First-principles data

With r2SCAN+D3(BJ), we obtain for BaYSe2F (P4/mmm) a harmonic average of the effective mass of holes over crystal directions of 0.467 m_0.
Calculations on Sn3GeSe8 (P2/m) with LDA yield an isotropic shear modulus μ (Hill approximation) of 19.56 GPa, a VRH Young's modulus of 50.27 GPa and a Poisson's ratio (Voigt–Reuss–Hill average) of 0.285.
With r²SCAN, we obtain for PbHg4Te5 (Imm2) (remark: without LO-TO splitting) an ω_max(Γ) of 133 1/cm.
Calculations on LaBiO2Te (I4mm) with MACE-MPA-0+D3(BJ) (machine-learned potential) yield an enthalpy of formation of -2.1 eV atom⁻¹.
Calculations on Ba2ScO3F (P4/nmm) with HSE06 yield a volume of 17 Å³/atom.
Calculations on Mo3AlGa2Sb3 (Fmm2) with r²SCAN yield a longest Sb bond length in the first coordination shell of 2.910 Å.
Calculations on AlB4As5 (R3m) with HISS yield a volume of 15 Å³/atom.
Experiment gives SrCrO4 (monoclinic, P21/c) a formation enthalpy of -1435 kJ/mol. Calculations on strontium chromate (I4_1/amd) with r²SCAN yield an enthalpy of formation of -2.5 eV atom⁻¹.
Calculations on Mg4S3Te (Cm) with rVV10 yield a calculated Eg^dir of 1.765 eV.
Calculations on HfZrAu8 (P4/m) with PBEsol yield an enthalpy of formation of -0.5 eV atom⁻¹.
With PBEsol, we obtain for NiCoO2 (R-3m) a density of states within about 0.2 eV of the Fermi energy of 0.541 states/eV per atom and an avg. Fermi velocity vF of 2.129 10⁵ m/s.
Calculations on BiAlSb2S6 (R3m) with optB88-vdW (remark: doubtful) yield an electron effective mass m* of 0.25 m_0.
With MACE-MPA-0 (machine-learned potential), we obtain for BaSr2Sc3Sn3H3 (R32) an enthalpy of formation of -0.5 eV atom⁻¹.
Calculations on SrPtO3 (Cmcm) with PET-OMat-S+D3(BJ) (machine-learned potential) (remark: without LO-TO splitting) yield an ω_max(Γ) of 611 1/cm.
Calculations on Rh2PdAuNi4Ge4 (I4mm) with PBEsol yield a B0 of 197 GPa.
Calculations on Y2W2O9 (P-1) with HISS yield a calculated band gap of 5.1 eV.
With HSE06+D3(BJ), we obtain for PrHI2 (P6_3/mmc) (remark: doubtful: the run may have ended in a false, metastable or unconverged electronic or spin state) a calculated band gap of 0.0 eV.
With HSE06, we obtain for SnGeN2 (I-42d) (using the ZnGeN2 cell parameters) a density of states within about 0.2 eV of the Fermi energy of 0.216 states/eV per atom.
As measured, unstrained Sr2Ta2O7 (Cmcm) has a band gap of 4.5 eV. Calculations on strontium pyrotantalate (Cmcm) ([100]–[001] shear strain: +3.38%) with RS-DDH yield a calculated band gap of 5.1 eV.
Calculations on Ta4P4Te3Se (C2) with SG4 yield an enthalpy of formation of -0.6 eV atom⁻¹.
Calculations on Ga7P2Bi4Sb (R3m) with MACE-MPA-0 (machine-learned potential) yield a B0 of 49 GPa.
With PBEsol, we obtain for SrGaPO (P3m1) an enthalpy of formation of -1.6 eV atom⁻¹.
With PBEsol, we obtain for fergusonite lutetium tantalate (C2/c) an isotropic shear modulus μ (Hill approximation) of 79.13 GPa, a VRH Young's modulus of 205.9 GPa, a Poisson's ratio (Voigt–Reuss–Hill average) of 0.301, an aggregate compressional wave velocity VP of 5.306 km/s and a polycrystalline transverse sound velocity of 2.829 km/s.
Calculations on Nb5Ag (Cmmm) (-3% [100] uniaxial strain) with PBEsol yield a density of states within about 0.2 eV of the Fermi energy of 0.982 states/eV per atom, an E(ε) − E(0) of 7.591 meV atom⁻¹ and a uniaxial stress (+ tensile, − compressive) of -4.773 GPa.